According to PBEsol on HSE06 geometries, Ga on Al's site next to Mg on Al's site in θ-Al2O3 (C2/m) (charge +1, spin 1, on the Al site with 4 O at a mean 1.77 Å and the Al site with 6 O at a mean 1.93 Å, about C1 symmetry, nucleus: O with 2 Al at 1.83 to 1.97 Å and 1 Mg at 2.12 Å, with the most spin) has an a_iso(¹⁷O) of -9.35 MHz, an anisotropic ¹⁷O hyperfine coupling constant b (A∥ = a + 2b) of -34.7 MHz, a ¹⁷O quadrupole coupling constant of -6.68 MHz and a net unpaired spin inside the atomic Voronoi polyhedron of 0.471 electrons. At the DD-PBE0 on HSE06 geometries level, magnesium replacing zirconium paired with silicon replacing zirconium in baddeleyite (ZrO2) (charge -1, spin 1/2, about C1 symmetry, nucleus: O with 2 Zr at 2.09 to 2.15 Å, with the most spin) (remark: this charge is never the stable one) shows an a_iso(¹⁷O) of -43.5 MHz, an anisotropic ¹⁷O hyperfine coupling constant b (A∥ = a + 2b) of -125 MHz, a ¹⁷O quadrupole coupling constant of -14.2 MHz and a net unpaired spin inside the atomic Voronoi polyhedron of 0.840 electrons. According to DD-PBE0 on HSE06 geometries, gallium replacing magnesium paired with a hydrogen interstitial defect in periclase (MgO) (charge +1, spin 1/2, about C4v symmetry, nucleus: O with 5 Mg at 2.11 to 2.20 Å and 1 Ga at 2.12 Å, 2.56 Å from the atom with the most spin, mean of 4 alike) (remark: this charge is never the stable one) has an a_iso(¹⁷O) of -79.2 MHz, an anisotropic ¹⁷O hyperfine coupling constant b (A∥ = a + 2b) of -12.3 MHz, a ¹⁷O quadrupole coupling constant of -1.84 MHz and a net unpaired spin inside the atomic Voronoi polyhedron of 0.075 electrons. According to DFT-HSE06, La on Hf's site next to Ta on Hf's site in monoclinic HfO2 (P21/c) (charge -1, spin 1/2, about C1 symmetry, nucleus: O with 1 Hf at 2.01 Å, 1 Ta at 2.02 Å and 1 La at 2.40 Å, 2.02 Å from the atom with the most spin) has an a_iso(¹⁷O) of 4.68 MHz, an anisotropic ¹⁷O hyperfine coupling constant b (A∥ = a + 2b) of -3.82 MHz, a ¹⁷O quadrupole coupling constant of -2.21 MHz, a quadrupole asymmetry parameter of 0.75, a net unpaired spin inside the atomic Voronoi polyhedron of 0.040 electrons and a s contribution to the site's PAW-sphere spin magnetisation of -0.001 electrons. At the PBEsol on HSE06 geometries level, aluminum replacing germanium paired with silicon replacing germanium in alpha-quartz GeO2 (charge 0, spin 1/2, about C1 symmetry, nucleus: O with 1 Al at 1.72 Å and 1 Ge at 1.72 Å, 2.68 Å from the atom with the most spin) (remark: HSE06, which gave the structure, may spread the hole too far) shows an a_iso(¹⁷O) of -8.35 MHz, an anisotropic ¹⁷O hyperfine coupling constant b (A∥ = a + 2b) of -29.9 MHz, a ¹⁷O quadrupole coupling constant of -4.56 MHz and a net unpaired spin inside the atomic Voronoi polyhedron of 0.197 electrons. At the PBEsol on HSE06 geometries level, yttrium replacing zirconium paired with a hydrogen interstitial defect in zircon-type ZrSiO4 (charge -1, spin 1/2, about C1 symmetry, nucleus: O with 1 H at 0.98 Å, 1 Si at 1.68 Å, 1 Zr at 2.33 Å and 1 Y at 2.50 Å, 2.33 Å from the atom with the most spin) (remark: this charge is never the stable one) shows an a_iso(¹⁷O) of 4.81 MHz, an anisotropic ¹⁷O hyperfine coupling constant b (A∥ = a + 2b) of -0.78 MHz, a ¹⁷O quadrupole coupling constant of -5.74 MHz and a net unpaired spin inside the atomic Voronoi polyhedron of 0.019 electrons. At the DD-PBE0 on HSE06 geometries level, hafnium replacing silicon paired with tin replacing silicon in quartz (SiO2) (No. 154) (charge -1, spin 1/2, about C1 symmetry, nucleus: O with 1 Si at 1.59 Å and 1 Sn at 2.06 Å, 2.06 Å from the atom with the most spin) (remark: a lower, rearranged state exists) shows an a_iso(¹⁷O) of -103 MHz, an anisotropic ¹⁷O hyperfine coupling constant b (A∥ = a + 2b) of -29.2 MHz, a ¹⁷O quadrupole coupling constant of 4.09 MHz and a net unpaired spin inside the atomic Voronoi polyhedron of 0.171 electrons. According to PBEsol on HSE06 geometries, indium replacing gallium paired with a gallium vacancy in monoclinic Ga2O3 (charge -1, spin 1, on the Ga site with 4 O at a mean 1.84 Å and the Ga site with 6 O at a mean 2.00 Å, about Cs symmetry, nucleus: O with 2 Ga at 1.98 Å, with the most spin) has an a_iso(¹⁷O) of -13.3 MHz, an anisotropic ¹⁷O hyperfine coupling constant b (A∥ = a + 2b) of -54.1 MHz, a ¹⁷O quadrupole coupling constant of -10.5 MHz and a net unpaired spin inside the atomic Voronoi polyhedron of 0.750 electrons. At the DFT-HSE06 level, yttrium replacing hafnium in ordered Hf0.5Zr0.5O2 (No. 7) (polar orthorhombic phase, Hf and Zr in alternate (001) planes, charge 0, spin 1/2, about C1 symmetry, nucleus: O with 1 Hf at 2.02 Å, 1 Zr at 2.14 Å and 1 Y at 2.43 Å, 2.36 Å from the atom with the most spin) (remark: a lower, rearranged state exists; the defect's images may have set the spin's place) shows an a_iso(¹⁷O) of -38.7 MHz, an anisotropic ¹⁷O hyperfine coupling constant b (A∥ = a + 2b) of -52.7 MHz, a ¹⁷O quadrupole coupling constant of -5.32 MHz, a quadrupole asymmetry parameter of 0.50, a net unpaired spin inside the atomic Voronoi polyhedron of 0.326 electrons and a s contribution to the site's PAW-sphere spin magnetisation of 0.007 electrons. According to PBEsol on HSE06 geometries, La on Hf's site next to Ti on Hf's site in HfSiO4 (I41/amd) (charge +1, spin 1, about C1 symmetry, nucleus: O with 1 Si at 1.65 Å and 2 Hf at 2.15 to 2.30 Å, 2.23 Å from the atom with the most spin) has an a_iso(¹⁷O) of -17.6 MHz, an anisotropic ¹⁷O hyperfine coupling constant b (A∥ = a + 2b) of -23.7 MHz, a ¹⁷O quadrupole coupling constant of 3.26 MHz and a net unpaired spin inside the atomic Voronoi polyhedron of 0.295 electrons. At the PBEsol on HSE06 geometries level, palladium replacing titanium in rutile TiO2 (No. 136) (charge -1, spin 1/2, about D2h symmetry, nucleus: O with 2 Ti at 1.86 to 1.87 Å and 1 Pd at 2.11 Å, 2.11 Å from the atom with the most spin, mean of 2 alike) shows an a_iso(¹⁷O) of -74.3 MHz, an anisotropic ¹⁷O hyperfine coupling constant b (A∥ = a + 2b) of -9.65 MHz, a ¹⁷O quadrupole coupling constant of -3.76 MHz and a net unpaired spin inside the atomic Voronoi polyhedron of 0.076 electrons.